First-principles data

HSE06 with spin-orbit coupling gives tetragonal HfSi$_{2}$PoO$_{8}$ (I$\bar{4}$m2) an excess of the least direct gap over the band gap by HSE06 with spin-orbit coupling of 0.04 eV and a narrowing of HSE06's band gap by spin-orbit coupling of 1.39 eV.
DFT-HSE06 predicts that β-Cd$_{3}$TeO$_{6}$ has a computed band gap of 2.44 eV.
DFT-HSE06 predicts that cubic ZnRh$_{2}$O$_{4}$ (Fd$\bar{3}$m) has a computed band gap of 2.90 eV. In experiments on it, the band gap is 2.2 eV (spinel, approximate value).
DFT-PBE predicts that the (221) surface of La3Sn (Pm-3m) has a surface energy of 0.80 J/m².
DD-r2SCANH with spin-orbit coupling gives Zn(OH)F (Pnma) an excess of the least direct gap over the band gap by DD-r2SCANH of 0.00 eV.
Our DFT code (PBE) gives HfN/AlN (6 ML)/GaN at +0% strain with In in channel plane 4 (remark: planes in order from the GaN) a sheet density of 33.5 10¹²/cm², a mean barrier height of 1.20 eV, a least buckling of a nitride plane of 0.57 Å, a depth of the electron gas of 7.76 Å and a subband splitting of 0.999 eV.
DFT-r2SCAN predicts that TiN: the TiN(001) surface with 1 O and 2 H added, and 1 Ti removed, structure e525e0 has an energy from the start of -0.59 eV.
VASP (LDA) predicts that 40 nm of Si with 5×10²⁰ cm⁻³ As on 1×10¹⁸ cm⁻³ B, after 0.002 s at 1250 °C with 5 times the interstitials has a sheet resistance of 134 Ω/sq and an active dopant at the surface of 27.9 10¹⁹ cm⁻³.
r2SCAN+rVV10 predicts that the (01-15) surface of Ba2CeAs2H2 (R-3m) has a surface energy of 0.56 J/m².
r2SCAN+rVV10 predicts that trigonal ZnThTeO$_{6}$ (P312) has an energy of formation of -2.31 eV per atom.
r2SCAN+rVV10 gives monoclinic CrTiO$_{5}$ (C2/c) a net moment of 0.00 μB per atom.
DFT-r2SCAN gives monoclinic Na$_{3}$LiMo$_{2}$O$_{8}$ (C2/c) an electron self-trapping energy of 0.96 eV, a depth of the self-trapped electron's level of 2.17 eV and a depth of the level of an electron self-trapped on Mo of 2.17 eV.
DFT-PBEsol predicts that tetragonal Ca$_{2}$MgH$_{6}$ (I4/mmm) has an energy of formation of -0.44 eV per atom.
r2SCAN+rVV10 gives the (010) surface of CaThSi3 (Cmcm) a surface energy of 0.71 J/m².
DFT-HSE06 predicts that monoclinic BeB$_{10}$C$_{4}$ (C2) has a computed band gap of 2.16 eV.
DFT-r2SCAN predicts that hexagonal RbLaO$_{2}$ (P6$_{3}$/mmc) has a density of 5.39 g/cm³ and a cohesive energy of 5.41 eV/atom.